Computed values

## barium yttrium oxide in Pnma
HSE06 with independent particles, at long wavelengths results
long-wavelength birefringence in the independent-particle approximation with HSE06 bands: 0.020
long-wavelength refractive index (HSE06-IPA): 1.91

## LiSbSr in Pnma
HSE06 with independent particles, at long wavelengths results
long-wavelength birefringence in the independent-particle approximation with HSE06 bands: 0.038
long-wavelength refractive index (HSE06-IPA): 2.90

## CuKS4Y2 in Cmcm
HSE06 with independent particles, at long wavelengths results
long-wavelength birefringence in the independent-particle approximation with HSE06 bands: 0.096
long-wavelength refractive index (HSE06-IPA): 2.30

## gadolinium disulfide in P21/c
HSE06 with independent particles, at long wavelengths results
long-wavelength birefringence in the independent-particle approximation with HSE06 bands: 0.363
long-wavelength refractive index (HSE06-IPA): 2.78